Simulation summary

Within HSE06, the Mg_Hf–H_i pair in monoclinic HfO2 (energetically preferred configuration in each charge state) (remark: the pair may not be bound; not checked against measurements) is found to have an E(3−/−) - E_VBM of 4.72 eV, a pressure coefficient of ε(-1/-3) − EV of 16 meV/GPa and a linear pressure coefficient of E_CBM − ε(-1/-3) of -16 meV/GPa.